formula & functional & 3d orbital population per Zn atom (occupied states) & occupied Zn 3d band center relative to the valence band maximum [eV] & 4s orbital population per Ge atom (occupied states) & occupied Ge 4s band center relative to the valence band maximum [eV] & 4p orbital population per Ge atom (occupied states) & occupied Ge 4p band center relative to the valence band maximum [eV] \\
\hline
Sr2ZnGe2O7 melilite & r²SCAN & 9.9 & -3.45 & 0.5 & -6.57 & 1.0 & -3.61 \\